Simulation summary

cyclo[CCHCHCHCH] adsorbed on Al/Sc-terminated Al3Sc(111) precovered with 10.3 N per nm², 1.16 nm² of surface per periodic cell
functional: rev-vdW-DF2
remark: the surface itself rearranges; may include a further rebuilding of the surface
work function change on adsorption: -0.11 eV
highest harmonic wavenumber of the adsorbate: 3131 cm-1

HCl adsorbed on the bare (0001) facet of Ti, coverage 0.84 per nm², reacted: split into Cl (on Ti) and H (on Ti), 1 Cl-H bond opened
functional: r²SCAN+rVV10
remark: the slab's magnetism is unchecked; the slab's magnetism is probably much exaggerated
work function change on adsorption: 0.02 eV
magnitude of the adsorbate's Hirshfeld spin moment: 0.20 μB

Ni(cyclo[CCHCHCHCH])(CH2CHCH2) adsorbed on Al/Ni-terminated NiAl(110) precovered with 12.8 Al per nm², 0.94 nm² of surface per periodic cell
functional: rev-vdW-DF2
remark: the surface itself rearranges; an adsorbed state may be short-lived
work function change on adsorption: -0.48 eV
highest harmonic wavenumber of the adsorbate: 3126 cm-1

C2H2 adsorbed on the bare (0001) facet of Co, intact molecule, surface coverage 1.19 nm^-2
functional: r²SCAN+rVV10
work function change on adsorption: -0.53 eV
magnitude of the adsorbate's Hirshfeld spin moment: 0.08 μB

Si2H6 adsorbed on the bare (111) facet of Rh, coverage 1.01 per nm², reacted: split into Si2H2 (on Rh) and 4 × H (on Rh), 4 Si-H bonds opened
functional: r²SCAN+rVV10
work function change on adsorption: -0.37 eV

Al(C2H5)(dmap) adsorbed on Al-terminated θ-CuAl2(001), dmap: 1-dimethylamino-2-propoxide
functional: rev-vdW-DF2
work function change on adsorption (one adsorbate per 1.83 nm²): -0.97 eV
highest harmonic wavenumber of the adsorbate: 3051 cm-1

Si2H6 adsorbed on TiN(111), with a full layer of O in the places of the next N, coverage 1.08 per nm², intact
functional: r²SCAN+rVV10
remark: an idealized termination; at best metastable, as a reacted form is lower in r2SCAN+rVV10
work function change on adsorption: 0.02 eV

HCl adsorbed on bare Al(111), coverage 0.91 per nm², intact
functional: r²SCAN+rVV10
remark: at best metastable, as a reacted form is lower in r2SCAN+rVV10
work function change on adsorption: 0.39 eV

C2H2 on the Ru(0001) surface covered by one monolayer of H occupying fcc threefold hollows, intact molecule, surface coverage 0.99 nm^-2
functional: r²SCAN+rVV10
remark: at best metastable, as a reacted form is lower in r2SCAN+rVV10; a bond of the surface opens
work function change on adsorption: -0.50 eV

Si2H6 adsorbed on bare Mo(110), coverage 0.89 per nm², intact
functional: r²SCAN+rVV10
remark: partly dissociated, with a bond stretched by over 18%; at best metastable, as a reacted form is lower in r2SCAN+rVV10
work function change on adsorption: -0.24 eV